Calculated properties

wurtzite ZnO (P63mc), S on O's site next to S on O's site, charge +1, spin 1/2, about Cs symmetry, nucleus: Zn with 3 O at 1.94 to 1.95 Å and 1 S at 2.28 Å, 2.28 Å from the atom with the most spin, mean of 2 alike by HSE06 hybrid DFT (remark: this charge is never the stable one; the isotropic part lacks core polarization) -> zinc-67 hyperfine interaction along the principal axis of weakest coupling -5.72 MHz, intermediate-magnitude principal value of the ⁶⁷Zn hyperfine tensor -6.04 MHz, ⁶⁷Zn HFC tensor eigenvalue of greatest magnitude -7.56 MHz